DFT results

transition-state theory on rev-vdW-DF2//r2SCAN+rVV10 predicts that the reaction O-H* + Hf(NMe2)4 → O-Hf(NMe2)3* + HNMe2 (Hf(NMe2)4 = tetrakis(dimethylamido)hafnium) at a full inhibitor layer of pivalic acid (bound by tBuCOOH + OH* → C5H9O2* + H2O; 2.8 per nm²), less one molecule per cell, on a-SiO2 with an OH site density of 4.1 sites/nm² (A = 1.45 nm², P = 10 Pa) (remark: not checked against measurements; from a constrained structure, not a true saddle; one patch of a glass that a learned potential made; the slab has a lower form; the true top may be higher; with estimated vibrations) has a log10 of the net rate per site in s⁻¹, ignoring competing reactions (150 °C) of -1.9, a log10 of the net rate per site in s⁻¹, ignoring competing reactions (250 °C) of -2.5 and a log10 of the net rate per site in s⁻¹, ignoring competing reactions (350 °C) of -3.0.
transition-state theory on rev-vdW-DF2//r2SCAN+rVV10 gives the reaction [C3H8N]* + HfCl4 → Cl* + [C3H8N]HfCl3* at a full inhibitor layer of trimethylamine (bound by NMe3 → C3H8N* + ½ H2; 3.2 per nm²) on bare Ru(0001) (1.57 nm² cell, gas at 10 Pa) (remark: not checked against measurements; from a constrained structure, not a true saddle; the product can fall back, so it assumes a further step that takes 1 s; the top may be a constrained point on the way into the layer; with estimated vibrations) a log10 of the net rate per site in s⁻¹, ignoring competing reactions (150 °C) of -3.2, a log10 of the net rate per site in s⁻¹, ignoring competing reactions (250 °C) of -5.1 and a log10 of the net rate per site in s⁻¹, ignoring competing reactions (350 °C) of -6.4.
transition-state theory on optB88-vdW//r2SCAN+rVV10 predicts that the reaction HfCl4 → HfCl3* + Cl* at a full inhibitor layer of acetic acid (bound by AcOH → C2H3O2* + ½ H2; 7.4 per nm²) on clean (110) facet of W (A = 1.48 nm², P = 10 Pa) (remark: not checked against measurements; from a constrained structure, not a true saddle; the inhibitors move aside, over an unknown barrier; the product can fall back, so it assumes a further step that takes 1 s; the top may be a constrained point on the way into the layer; with estimated vibrations) has a log10 of the net rate per site in s⁻¹, ignoring competing reactions (150 °C) of -19.1, a log10 of the net rate per site in s⁻¹, ignoring competing reactions (250 °C) of -18.1 and a log10 of the net rate per site in s⁻¹, ignoring competing reactions (350 °C) of -17.4.
transition-state theory on rev-vdW-DF2//r2SCAN+rVV10 predicts that the reaction [CH3O]* + Ru(EtCp)(dmpd) → dmpd* + [CH3O]Ru(EtCp) (Ru(EtCp)(dmpd) = (2,4-dimethylpentadienyl)(ethylcyclopentadienyl)ruthenium) at a full inhibitor layer of trimethoxy(propyl)silane (bound by Si(nPr)(OMe)3 → SiC5H13O2* + CH3O*; 1.7 per nm²) on bare TiN(100) surface (A = 1.78 nm², P = 10 Pa) (remark: not checked against measurements; from a constrained structure, not a true saddle; its electronic state is in doubt; the final products' energy is unknown; with estimated vibrations) has a log10 of the net rate per site in s⁻¹, ignoring competing reactions (150 °C) of -58.5, a log10 of the net rate per site in s⁻¹, ignoring competing reactions (250 °C) of -47.6 and a log10 of the net rate per site in s⁻¹, ignoring competing reactions (350 °C) of -40.2.
transition-state theory on optB88-vdW//r2SCAN+rVV10 gives the reaction Ru(EtCp)2 → C14H17Ru* + H* (by C-H scission; Ru(EtCp)2 = bis(ethylcyclopentadienyl)ruthenium) at a full inhibitor layer of ethanethiol (bound by EtSH → C2H5S* + ½ H2; 6.1 per nm²), less one molecule per cell, on bare Cu(111) (1.48 nm² cell, gas at 10 Pa) (remark: not checked against measurements; assumes that the H is carried off; with estimated vibrations) a log10 of the net rate per site in s⁻¹, ignoring competing reactions (150 °C) of -8.4, a log10 of the net rate per site in s⁻¹, ignoring competing reactions (250 °C) of -6.9 and a log10 of the net rate per site in s⁻¹, ignoring competing reactions (350 °C) of -5.9.
transition-state theory on optB88-vdW//r2SCAN+rVV10 predicts that the reaction [C4H7O2]* + HfCl4 → Cl* + [C4H7O2]HfCl3 at a full inhibitor layer of butanoic acid (bound by nPrCOOH + NH2* → C4H7O2* + NH3; 4.3 per nm²) on a-Si3N4 with 4.3 NH2/nm² and 4.3 NH/nm² (A = 1.16 nm², P = 10 Pa) (remark: not checked against measurements; a higher saddle may lie on the way; an unconfirmed saddle; its edge-sharing tetrahedra may be unusually reactive; one patch of a glass that a learned potential made; the separated products may be too high; the slab has a lower form; with estimated vibrations) has a log10 of the net rate per site in s⁻¹, ignoring competing reactions (150 °C) of -22.5, a log10 of the net rate per site in s⁻¹, ignoring competing reactions (250 °C) of -18.5 and a log10 of the net rate per site in s⁻¹, ignoring competing reactions (350 °C) of -15.8.
transition-state theory on ωB97M-V//r2SCAN+rVV10 predicts that the reaction C5H7O2* + H2 → Hacac + H* at a full inhibitor layer of acetylacetone (enol) (bound by Hacac + OH* → C5H7O2* + H2O; 3.3 per nm²) on a-HfO2 with an OH site density of 6.7 sites/nm² (A = 1.19 nm², P = 10 Pa) (remark: r2SCAN+rVV10 missed its lab check on layers' densities and losses; a lower path may exist; no saddle was found; one patch of a glass that a learned potential made; the loss may only thin the layer) has a log10 of the net rate per site in s⁻¹, ignoring competing reactions (150 °C) of -23.0, a log10 of the net rate per site in s⁻¹, ignoring competing reactions (250 °C) of -16.9, a log10 of the net rate per site in s⁻¹, ignoring competing reactions (350 °C) of -12.8 and a log10 of the net rate per site in s⁻¹, ignoring competing reactions (450 °C) of -9.9.
transition-state theory on ωB97M-V//r2SCAN+rVV10 predicts that the reaction MoCp2H2 → MoH(C5H5)2* + H* (MoCp2H2 = bis(cyclopentadienyl)dihydridomolybdenum) on amorphous Al2O3 with 7.2 OH per nm² (1.11 nm² cell, gas at 10 Pa) (remark: r2SCAN+rVV10 missed its lab check on sticking probabilities; one patch of a glass that a learned potential made; the product can fall back, so it assumes a further step that takes 1 s; the slab has a lower form; with estimated vibrations) has a log10 of the net rate per site in s⁻¹, ignoring competing reactions (150 °C) of -20.5, a log10 of the net rate per site in s⁻¹, ignoring competing reactions (250 °C) of -19.0, a log10 of the net rate per site in s⁻¹, ignoring competing reactions (350 °C) of -18.1 and a log10 of the net rate per site in s⁻¹, ignoring competing reactions (450 °C) of -17.5.
transition-state theory on r2SCAN+rVV10 predicts that the reaction IiPr → C9H15N2* + H* (by C-H scission; IiPr = 1,3-diisopropylimidazol-2-ylidene) on bare Mo(110) (1.12 nm² cell, gas at 10 Pa) (remark: this method missed its lab check on sticking probabilities; assumes that the H is carried off) has a log10 of the net rate per site in s⁻¹, ignoring competing reactions (150 °C) of 4.2, a log10 of the net rate per site in s⁻¹, ignoring competing reactions (250 °C) of 4.3, a log10 of the net rate per site in s⁻¹, ignoring competing reactions (350 °C) of 4.2 and a log10 of the net rate per site in s⁻¹, ignoring competing reactions (450 °C) of 4.2.
transition-state theory on optB88-vdW//r2SCAN+rVV10 predicts that the reaction Ru(EtCp)2 → Ru(EtCp)* + EtCp* (Ru(EtCp)2 = bis(ethylcyclopentadienyl)ruthenium) at a full inhibitor layer of butanal (bound by butanal → C4H7O* + ½ H2; 6.1 per nm²) on clean (0001) facet of Co (A = 1.47 nm², P = 10 Pa) (remark: not checked against measurements; a structure isn't fully relaxed; a surface atom is drawn up, over an unknown barrier; from a constrained structure, not a true saddle; the final products' energy is unknown; the top may be a constrained point on the way into the layer; with estimated vibrations) has a log10 of the net rate per site in s⁻¹, ignoring competing reactions (150 °C) of -49.2, a log10 of the net rate per site in s⁻¹, ignoring competing reactions (250 °C) of -40.1 and a log10 of the net rate per site in s⁻¹, ignoring competing reactions (350 °C) of -33.8.
transition-state theory on optB88-vdW//r2SCAN+rVV10 gives the reaction [C4H9S]* + MoCl5 → Cl* + [C4H9S]MoCl4 at a full inhibitor layer of butanethiol (bound by BuSH + OH* → C4H9S* + H2O; 4.1 per nm²) on amorphous WO3 surface bearing 4.1 OH groups per square nanometer, a model of the native oxide on W metal (A = 1.46 nm², P = 10 Pa) (remark: not checked against measurements; a lower path may exist; a structure isn't fully relaxed; an unconfirmed saddle; one patch of a glass that a learned potential made; other bonds change too; with estimated vibrations) a log10 of the net rate per site in s⁻¹, ignoring competing reactions (250 °C) of -3.0, a log10 of the net rate per site in s⁻¹, ignoring competing reactions (400 °C) of -2.3 and a log10 of the net rate per site in s⁻¹, ignoring competing reactions (550 °C) of -1.9.
transition-state theory on rev-vdW-DF2//r2SCAN+rVV10 gives the reaction HfCp(OMe)3 → Hf(C5H5)(OMe)2* + OMe* (HfCp(OMe)3 = (cyclopentadienyl)trimethoxohafnium) on a-TiO2 with an OH site density of 4.1 sites/nm² (A = 1.46 nm², P = 10 Pa) (remark: this method missed its lab check on sticking probabilities; one patch of a glass that a learned potential made; the product can fall back, so it assumes a further step that takes 1 s; the saddle may be that of another motion; with estimated vibrations) a log10 of the net rate per site in s⁻¹, ignoring competing reactions (150 °C) of -3.8, a log10 of the net rate per site in s⁻¹, ignoring competing reactions (250 °C) of -6.0, a log10 of the net rate per site in s⁻¹, ignoring competing reactions (350 °C) of -8.1 and a log10 of the net rate per site in s⁻¹, ignoring competing reactions (450 °C) of -9.6.
transition-state theory on optB88-vdW//r2SCAN+rVV10 predicts that the reaction O-[C5H13O2Si]* + Hf(NMe2)4 → O-Hf(NMe2)3* + [C5H13O2Si]NMe2 (Hf(NMe2)4 = tetrakis(dimethylamido)hafnium) at a full inhibitor layer of trimethoxy(propyl)silane (bound by Si(nPr)(OMe)3 + H* → SiC5H13O2* + CH4O; 1.6 per nm²), less one molecule per cell, on amorphous Ta2O5 with 4.7 OH per nm² (1.27 nm² cell, gas at 10 Pa) (remark: not checked against measurements; from a constrained structure, not a true saddle; one patch of a glass that a learned potential made; other bonds change too; the slab has a lower form; with estimated vibrations) has a log10 of the net rate per site in s⁻¹, ignoring competing reactions (150 °C) of -14.0, a log10 of the net rate per site in s⁻¹, ignoring competing reactions (250 °C) of -12.6 and a log10 of the net rate per site in s⁻¹, ignoring competing reactions (350 °C) of -11.7.
transition-state theory on rev-vdW-DF2//r2SCAN+rVV10 predicts that the reaction AcOH → OAc* + H* (by O-H scission; AcOH = acetic acid) on native copper oxide modeled as Cu2O(100) with 5.6 bridging OH nm⁻² (A = 1.43 nm², P = 10 Pa) (remark: this method missed its lab check on sticking probabilities; the product can fall back, so it assumes a further step that takes 1 s; with estimated vibrations) has a log10 of the net rate per site in s⁻¹, ignoring competing reactions (150 °C) of -8.6, a log10 of the net rate per site in s⁻¹, ignoring competing reactions (250 °C) of -9.6, a log10 of the net rate per site in s⁻¹, ignoring competing reactions (350 °C) of -10.2 and a log10 of the net rate per site in s⁻¹, ignoring competing reactions (450 °C) of -10.7.
transition-state theory on optB88-vdW//r2SCAN+rVV10 gives the reaction MoCp2H2 → MoH2(C5H5)* + C5H5* (MoCp2H2 = bis(cyclopentadienyl)dihydridomolybdenum) on clean (111) facet of Pt (A = 1.07 nm², P = 10 Pa) (remark: r2SCAN+rVV10 missed its lab check on sticking probabilities; a higher saddle may lie on the way; its electronic state is in doubt; the adsorbed molecule has a nearly broken bond; the path was followed in a higher electronic state) a log10 of the net rate per site in s⁻¹, ignoring competing reactions (150 °C) of 4.2, a log10 of the net rate per site in s⁻¹, ignoring competing reactions (250 °C) of 3.9, a log10 of the net rate per site in s⁻¹, ignoring competing reactions (350 °C) of 3.6 and a log10 of the net rate per site in s⁻¹, ignoring competing reactions (450 °C) of 3.3.